DFT results

BaScPt₂Zn (I4̄m2, No. 119) by r²SCAN => average net Bader charge per Ba atom 1.24 e, average net Bader charge per Sc atom 1.58 e, average net Bader charge per Pt atom -1.49 e, average net Bader charge per Zn atom 0.16 e
Ti₆GeN (R3̄m, No. 166) by r²SCAN => maximum ρλ over the transport axes 30.7 ×10⁻¹⁶ Ω m²